Calculated properties

| formula | symmetry | case | method | remark | result |
|---|---|---|---|---|---|
| pristine Mo(110) | - | C atom (bonded to H, 2 C and Hf; C-C 1.42 to 1.47 Å, C-Hf 2.47 Å) of intact adsorbed HfCp2Me2, 0.89 nm⁻² coverage | r2SCAN on r2SCAN+rVV10 geometries | partly dissociated, with a bond stretched by over 18%; at best metastable, as a reacted form is lower | Bader charge of C (ground state) -0.24 e; Bader charge of C (with the core hole, counting its charge) -1.28 e; adsorbate's gain of Bader electrons with the core hole (which overstates the charge transfer) 0.86 |
| H3O⁺-promoted hydrolysis of the Ge–O bond of the SiGe oxide model cluster Ge(OH)2F-OSiH3 in water | - | extra explicit waters: 3, etchant: 1 M, mechanism: associative | ωB97M-V/C-PCM//B3LYP-D4 | this method missed its lab check; probably too high, as the hydronium must stay beside the bond | Gibbs energy barrier at 25 °C (largest rise from the reactants or any minimum reached first) 58.8 kJ/mol; log10 of the Eyring rate per bond in s⁻¹ (25 °C, 1 mol/L of etchant) 2.5 |
| reaction (Cp)* → CHCHCHCHCH* on Si-terminated NiSi2(111) | - | - | harmonic transition-state theory on optB88-vdW//rev-vdW-DF2 | the same calculation in rev-vdW-DF2 missed its lab check on barriers | log10 of the forward rate constant in s⁻¹ (200 °C) -5.1; log10 of the forward rate constant in s⁻¹ (300 °C) -2.1; log10 of the forward rate constant in s⁻¹ (400 °C) 0.0; log10 of the backward rate constant in s⁻¹ (300 °C) 1.9 |
| Al-terminated Cmmm Al2Ti(010) with a flat, clean surface | - | cut with its top layer 1.89 Å above the next (Ti) layer, primitive surface cell, with the a axis shorter than b | PBEsol + Boltzmann transport | the same calculation in r2SCAN missed its lab check on pure metals | diffuseness 1 - p of electron scattering (share of drift momentum lost, 0 if specular) 0.076; added resistivity times thickness per surface of a thick film (averaged over current directions) 2.89 μΩ cm nm; added resistivity times thickness per surface of a thick film (current along [100]) 2.89 μΩ cm nm; added resistivity times thickness per surface of a thick film (current along [001]) 2.87 μΩ cm nm; diffuseness 1 - p of electron scattering (share of drift momentum lost, 0 if specular) (before relaxation) 0.081; added resistivity times thickness per surface of a thick film (if it were fully diffuse) 38.00 μΩ cm nm |
| gas-phase ion-pair formation e⁻ + GeCl2(OiPr) → GeCl2⁻ + OiPr⁺ (rearranged) + e⁻ | - | - | ωB97M-V//ωB97X-D3(BJ) | not checked against measurements | thermochemical threshold energy at 0 K 5.84 eV |
| Re3B (rhenium boride) | Cmcm, #63 | - | RPBE | not checked against measurements; the lattice has imaginary phonons at 295 K in one or more functionals | ballistic conductance per area (across the (111) plane) 0.895 ×10¹⁵ S/m²; ballistic conductance per area (mean over all planes) 0.793 ×10¹⁵ S/m² |
| clean amorphous InGaZnO4 | - | surface O atom (bonded to Ga, and to C of the adsorbate; 0.4 Å above the adsorbate-free surface's top heavy atom) beside intact adsorbed W(CO)6, 0.86 nm⁻² coverage | r2SCAN+rVV10 | one small patch, and a learned potential made the glass; a bond of the surface opens | bond length O-Ga 1.88 Å; bond length O-C (to the adsorbate) 1.31 Å |
| clean Si(100) (p(2×2), buckled dimers) | - | one impact of a neutral 25 eV Ar atom, incident along the normal, aimed at a point 0.1 Å from the middle of the widest gap between the top atoms, on a line that passes 2.00 Å from Si 1.4 Å below the top and 0.10 Å from Si 2.7 Å below the top, slab at 0 K, depths below the host's highest atom, negative above it | r2SCAN molecular dynamics | the slab is thin for this impact; one trajectory, not a mean | depth of the projectile (at 1.2 fs) -2.17 Å; depth of the projectile (at 7.1 fs) -1.52 Å; depth of the projectile (at 13 fs) -0.87 Å; depth of the projectile (at 19 fs) -0.22 Å; depth of the projectile (at 25.3 fs) 0.42 Å; depth of the projectile (at 32.4 fs) 1.06 Å |
| bare Ru(0001) | - | reaction Hf(NEtMe)4 → Hf(NEtMe)3* + NEtMe* (Hf(NEtMe)4 = tetrakis(ethylmethylamido)hafnium) at a full inhibitor layer of butanethiol (bound by BuSH → C4H9S* + ½ H2; 5.7 per nm²), 1.57 nm² cell, gas at 10 Pa | transition-state theory on r2SCAN+rVV10 | not checked against measurements; a surface atom is drawn up, over an unknown barrier; from a constrained structure, not a true saddle; the top may be a constrained point on the way into the layer; with estimated vibrations | log10 of the prefactor of the reaction from the adsorbed state in s⁻¹ (250 °C) 9.7; log10 of the rate constant of the reaction from the adsorbed state in s⁻¹ (250 °C) -64.2 |
| Σ33(118)[1-10] symmetric tilt boundary in a bcc Ta bicrystal | - | - | r²SCAN | not checked against measurements | work of separation to the crystal's plain, relaxed faces 4.46 J/m²; work of cleaving the perfect crystal on the boundary's planes 5.70 J/m² |
| β-Si3N4(0001) with 6.0 F and 6.0 NH per nm² | - | C atom (in C4H12HfO4; bonded to 3 H and O; C-O 1.45 Å) of reacted Hf(OMe)4 (turned into C4H12FHfO4 (with F from the slab, on Si)), 0.67 nm⁻² coverage | HSE06 ΔSCF on r2SCAN+rVV10 geometries | not checked against measurements; other products may be lower | core-level C 1s binding-energy shift (relative to C bonded to 3 H and O in gaseous Hf(OMe)4) -0.01 eV |
| gaseous RhOF⁺ | - | doublet, cation of: fluorooxorhodium | ωB97X-D3(BJ) | - | zero-point energy 0.126 eV |
| adlayer of ScCp on Al/Sc-terminated Al3Sc(111) | - | slab cell with a surface area of 2.03 nm² | RPBE//rev-vdW-DF2 | not checked against measurements | mean formation energy per adsorbate (0.5 per nm², against Sc(s), CH4(g) and H2(g)) 4.67 eV; mean formation energy per adsorbate (1.0 per nm², against Sc(s), CH4(g) and H2(g)) 4.78 eV; mean formation energy per adsorbate (1.5 per nm², against Sc(s), CH4(g) and H2(g)) 4.75 eV; mean formation energy per adsorbate (2.0 per nm², against Sc(s), CH4(g) and H2(g)) 4.81 eV; mean formation energy per adsorbate (2.5 per nm², against Sc(s), CH4(g) and H2(g)) 4.83 eV; mean formation energy per adsorbate (3.0 per nm², against Sc(s), CH4(g) and H2(g)) 4.90 eV |
| W (tungsten) | Im-3m, #229 | free-standing [110] nanowire (d = 1.04 nm), 24-atom repeat unit, axial transport at 300 K | RPBE on rescaled r2SCAN geometries | not checked against measurements | ballistic conductance (Fermi level shifted by -0.2 eV) 8.50 G₀; ballistic conductance (Fermi level shifted by -0.1 eV) 8.49 G₀; ballistic conductance (Fermi level shifted by +0.1 eV) 7.17 G₀; ballistic conductance (Fermi level shifted by +0.2 eV) 6.66 G₀ |
| surface reaction CHCF2_ads → CCF2_ads + H_ads on single-crystal Ir(111) | - | - | rev-vdW-DF2 | - | C-H distance in the transition state (breaking bond) 1.43 Å; magnitude of the transition state's imaginary frequency (rigid slab) 699 cm-1; net Bader charge on the adsorbate in the transition state -0.42 e; zero-point correction to the forward barrier -0.12 eV |
| aqueous conversion of [Y(OH)3(H2O)4] (capped octahedral, singlet) to [Y(OH)3(H2O)2] (trigonal bipyramidal, singlet) | - | balancing H2O in the liquid state | ωB97M-V/SMD//B3LYP-D4 with no outer waters | not checked against measurements | standard Gibbs energy change at 25 °C -3.0 kJ/mol |
| S substituting for Mo at the coincidence interface of tetragonal MoSi2(110) with Ti-terminated TiN(111) | - | one solute atom per 0.71 nm², with TiN strained 0.9% and 0.6% to fit a 4:9 surface-cell match at 0.1° rotation | r²SCAN | this method missed its lab check; an idealized interface, with no sites tried inside the TiN; the conductor would break within itself first | Rice-Wang change in the work of separation per solute atom (negative if embrittling) (solute on the TiN fracture surface) -4.21 eV; change in the work of separation per area (solute on the TiN fracture surface) -0.95 J/m² |
| the gas-phase dissociative electron attachment e⁻ + Sb(SiH3) → Sb⁻ + SiH3 | - | - | r2SCAN-D4//ωB97X-D3(BJ) | not checked against measurements | thermochemical threshold energy at 0 K 1.08 eV |
| zinc interstitial in amorphous Al3O3N | - | q = +1, EF = Eg/2 above the VBM, average of the lowest-energy sites of all cells | DD-PBE0 on r2SCAN geometries | not checked against measurements; a learned potential made the glass; the glass settled further in some cells | solution energy (against a free Zn atom) 0.74 eV |
| baddeleyite (zirconia) | - | N-for-O substitution neighboring an O vacancy, ground-state structure at each charge state q | r²SCAN | not checked against measurements | lowest principal value of the elastic dipole (positive if it expands the crystal) (charge +1, Fermi level at the valence band top) -2.7 eV; middle principal value of the elastic dipole (positive if it expands the crystal) (charge +1, Fermi level at the valence band top) 2.4 eV; highest principal value of the elastic dipole (positive if it expands the crystal) (charge +1, Fermi level at the valence band top) 3.1 eV |
| methylated a-SiO2 (SiOCH model) with 2.8 Si-CH3 and 1.4 OH per nm² | - | reaction O-H* + MoOF4 → O-MoF4(OH)*, in-plane cell area 1.45 nm² | r2SCAN+rVV10 | this method missed its lab check on barriers; a higher saddle may lie on the way; an unconfirmed saddle; one patch of a glass that a learned potential made; the slab may have a lower form | activation barrier (from the adsorbed state) 1.47 eV; transition-state energy (relative to the separated reactants) 0.56 eV |
| La2O3 (lanthanum oxide) | P-3m1, #164 | A-type structure, in shear on (10-11) along [-12-10], other stresses relaxed | GGA-PBEsol | the same calculation in r2SCAN missed its lab check; the indices depend on the axes' setting, which may be turned 180° about c from the usual one | ideal shear strength (first peak of the true stress) 4.60 GPa |
| HfO2 in non-crystalline form | - | one N2 molecule, most favorable site in one cell, center to nearest glass atom 2.18 Å before insertion, shortest contact after insertion 2.34 Å for N–O | PBE0-D3(BJ) on r2SCAN+rVV10 geometries | not checked against measurements; a learned potential made the glass; for the intact gas, which may also react with the glass | solution energy (from the free gas, negative if bound) 1.51 eV |
| the reaction Ta(CH3)3Cl2(g) + 9/4 SiH3CH3(g) → TaSi2(s) + 1/4 SiCl2(g) + 21/4 CH4(g) + 3/2 HCl(g) | - | - | r2SCAN+rVV10//rev-vdW-DF2 | this method missed its lab check, putting depositions too far uphill | electronic reaction energy -3.15 eV; reaction free energy with each gas at 1 bar (200 °C) -4.63 eV; reaction free energy with each gas at 1 bar (300 °C) -4.99 eV; reaction free energy with each gas at 1 bar (400 °C) -5.34 eV |